Computed values

ωB97M-V/SMD//B3LYP-D4 predicts that Si–Si bond scission by aqueous OH⁻ in Si(SiH₃)(SnH₃)(OH)-SiH₃ (SiGeSn cluster model) (with 3 extra explicit water molecules and 1 M etchant, via an associative route) (remark: this method missed its lab check; in ωB97M-V/SMD it lies below a neighboring minimum, so is no barrier from that side) has a Gibbs free energy of TS2 (Si–Si bond cleavage) relative to the separated reactants at 25 °C of 17.7 kJ mol⁻¹.

LC-ωPBE-D3(BJ)/SMD//B3LYP-D4 predicts that the aqueous cleavage of the Si-Si bond of SiH-Si at a corner of a ten-atom cage cut from silicon and capped with H, as on a (111) face (a cluster model of silicon) by F⁻ (with 3 extra explicit water molecules and 1 M etchant, via an associative route) (remark: this method missed its lab check; no saddle was found, so a constrained structure stands in for it) has a Gibbs free energy of TS2 (Si–Si bond cleavage) relative to the separated reactants at 25 °C of 131.4 kJ mol⁻¹ and a ΔG(TS3, Si–O formation) vs. separated reactants at 25 °C of 132.9 kJ mol⁻¹.